DFT results

With optB88-vdW, we obtain for Ti$_4$InSiN$_2$ (space group No. 187) a mean density of states in a window of roughly ±0.2 eV centred on E$_F$ of 0.552 states/eV per atom.
With BLYP, we obtain for ordered Si$_{0.5}$Sn$_{0.5}$ (space group No. 82) a calculated minimum direct energy gap of 0.624 eV.
With mBEEF, we obtain for TaHf$_7$N$_4$ (space group No. 156) (on the lattice of TaNb7N4) a mean density of states in a window of roughly ±0.4 eV centred on E$_F$ of 0.539 states/eV per atom.
Calculations on ordered In$_{0.75}$Al$_{0.25}$P (space group No. 166) (+3% uniaxial strain along [0001]) with DFT-r2SCAN yield an average Poisson strain of -0.848 %.
With DFT-r2SCAN, we obtain for ordered Ba$_{0.5}$Sr$_{0.5}$Se$_{0.75}$Te$_{0.25}$ (space group No. 139) a m$_h$* (harmonic average over directions) of 0.461 m0.
With DFT-PBEsol, we obtain for Au$_3$Sb (space group No. 221) an enthalpy of formation of 0.05 eV atom⁻¹.
Calculations on In$_2$AlPAs$_2$ (space group No. 6) (on the lattice of In2GaPAs2) with DFT-PBEsol yield a m$_h$* (harmonic average over directions) of 0.090 m0 and a median ħω of optical transitions of 3.748 eV.
Calculations on beta-Li$_3$TaO$_4$ with DFT-r2SCAN yield a shortest O–neighbor distance in the first coordination shell of 1.888 Å and a longest O bond length in the first coordination shell of 2.228 Å.
With DFT-r2SCAN, we obtain for Sc$_5$HfN$_5$ (space group No. 12) (at 9 GPa) a longest Hf bond length in the first coordination shell of 2.219 Å and a change in cell volume of -4.206 %.
With DFT-r2SCAN, we obtain for Y$_2$Zn$_2$Cu (space group No. 12) (remark: without LO-TO splitting) a highest Γ-point phonon frequency of 204 1/cm.
With SCAN, we obtain for ordered AgAl$_{0.5}$Ga$_{0.5}$O$_2$ (space group No. 10) (on the lattice of Ag2ScAlO4) a calculated minimum direct energy gap of 1.357 eV.
Calculations on delafossite PdCoO$_2$ (space group No. 166) (+3.6% shear strain between [1-100] and [0001]) with MACE-MPA-0 (machine-learned potential) yield a total energy per atom referenced to zero strain of 0.784 meV atom⁻¹ and a shear stress σ$_s$ of 0.644 GPa.
With DFT-r2SCAN, we obtain for Mn$_5$Ga (space group No. 65) (-0.5% biaxial strain in the (001) plane) (remark: doubtful) a mean density of states in a window of roughly ±0.2 eV centred on E$_F$ of 0.838 states/eV per atom, a DOS spin polarization near E$_F$ of 25.14 % and a largest atomic spin magnetic moment of 3.081 μ_B.
Calculations on ordered ZrSi$_{0.5}$Ge$_{0.5}$O$_4$ (space group No. 51) with N12 yield an average electron effective mass of 0.53 m0.
Calculations on epsilon-Ni$_3$N (+2% biaxial strain in the (10-10) plane) with DFT-r2SCAN yield a mean density of states in a window of roughly ±0.2 eV centred on E$_F$ of 0.580 states/eV per atom, a total energy per atom referenced to zero strain of 6.906 meV atom⁻¹ and an avg. in-plane stress (+ = tension) of 5.659 GPa.
With DFT-r2SCAN, we obtain for Nb8Au (space group I4/mmm) a lattice constant a of 9.739 Å, a c-axis length of 3.403 Å, a density of 9.675 g/cm3, an average nearest-neighbor distance ⟨d$_{NN}$⟩ of 2.834 Å, a shortest Nb–neighbor distance in the first coordination shell of 2.808 Å and a longest Nb bond length in the first coordination shell of 3.403 Å.